Relaxed structures from a DFT study of the aqueous cleavage of the Si-O bond of SiF3-OB(OH)2 (a cluster model of borosilicate glass) by HF2⁻; 3 further explicit waters

They can include metastable forms and fragments. Learned potentials proposed many of the starting structures.

An intermediate (1 B, 5 F, 9 H, 6 O and 1 Si atoms, charge -1, singlet), relaxed in B3LYP-D4 in a continuum of water:
22
pbc="F F F"
O 0.715 -1.703 -2.511
B 0.176 -1.535 -1.25
O 0.153 -2.665 -0.458
O -0.312 -0.36 -0.786
Si -0.33 1.288 -1.268
F 0.491 0.961 -2.732
F -0.15 2.942 -1.571
F -1.828 1.218 -2.02
F -1.057 1.694 0.242
F -0.375 -1.763 2.143
O 1.383 1.429 -0.41
O -1.994 -0.026 1.99
O 1.853 -0.163 1.612
H 0.727 -0.839 -2.964
H -0.14 -2.452 0.449
H -1.116 -1.013 2.075
H 1.637 2.333 -0.162
H 1.54 0.831 0.391
H -1.672 0.608 1.297
H -2.848 -0.362 1.67
H 1.095 -0.743 1.835
H 2.053 0.32 2.429
